First-principles data

revPBE+D3(BJ) predicts that GeSiO4 (Cmmm) (-1% uniaxial strain along [100]) has an energy relative to the unstrained cell of 1.357 meV/atom and a uniaxial stress, positive in tension of -5.066 GPa.